DFT (r2SCAN) gives Lu3Sc5Se (P-62m) (on the lattice of Lu3Sc5Te) an electronic density of states near the Fermi level (within about 0.2 eV) of 1.076 states/eV per atom.
DFT (PBE) predicts that CeMgBiSb (cerium magnesium bismuth antimonide) (P4/nmm, No. 129) has a calculated VBM–CBM gap of 0.0 eV.
PBE+U predicts that Zn2V2SiO7 (P-421m, No. 113) has a magnetic moment per atom of 0.0 μB per atom.
DFT (LDA) gives RuO4 (ruthenium oxide) (C2/c, No. 15) ((100)-plane biaxial strain: -1.5%) a CBM effective mass of 2.37 m_0.
DFT (r2SCAN) gives InCu3O2 (R-3m) (+3.6% biaxial strain in the (0001) plane) a cell volume per atom of 16 Å^3/atom.
EAM (force field) predicts that the Ni-Ag compound NiAg2 (I4/mmm, No. 139) has an elastic stiffness constant C44 of 57.51 GPa, a Poisson's ratio νH in the Hill approximation of 0.348, a polycrystalline longitudinal sound velocity of 4.112 km s⁻¹, a vt (polycrystal) of 1.986 km s⁻¹ and a ΘD (elastic) of 266.8 K.
PBE+D3(BJ) gives GaBNP (P-6m2, No. 187) ((0001)-plane biaxial strain: +2.4%) a strain energy per atom of 28.21 meV/atom and an average of the two in-plane principal stresses (tension taken as positive) of 12.04 GPa.
TPSS gives the Na-Cu-Sn compound NaCuSn (P63/mmc, No. 194) an electronic density of states near the Fermi level (within about 0.2 eV) of 0.368 states/eV per atom.
DFT (LDA) predicts that ordered ZnSe0.5Te0.5 (P3m1, No. 156) has a min. optical phonon freq. at Γ (imag. as negative) of 43.72 cm-1.
CHGNet 0.3.0 (machine-learned potential) predicts that HgGaSn2O6 (mercury gallium tin oxide) (R3, No. 146) ((0001)-plane biaxial strain: +3%) has a cell volume per atom of 13 Å^3/atom.
HSE06@PBE predicts that LuGaO3 (lutetium gallium oxide) (P63/mmc, No. 194) ((11-20)-plane biaxial strain: -0.8%) has a calculated direct band gap of 4.480 eV.
DFT (r2SCAN) predicts that Mn2IrCoGe2 (manganese iridium cobalt germanide) (P-6m2, No. 187) has an electronic density of states near the Fermi level (within about 0.2 eV) of 0.513 states/eV per atom, a spin polarization near the Fermi level of -26.03 % and a maximum atom-resolved spin moment of 3.509 Bohr magnetons.
vdW-DF-cx gives CrSe2 (P-3m1) (+3% biaxial strain in the (0001) plane) a magnetic moment per atom of 0.7 μB per atom.
DFT (PBE) gives Li2MgSb2O7 (I4/mmm, No. 139) a CBM effective mass of 0.34 m_0.
optB88-vdW predicts that PbSnSSe (R3m, No. 160) ((0001)-plane biaxial strain: -1%) has a cell volume per atom of 28 Å^3/atom.
HSE06@PBE gives InGa5N6 (indium gallium nitride) (Cm, No. 8) (uniaxial [001] strain of +3%, laterally clamped) a calculated direct band gap of 2.084 eV.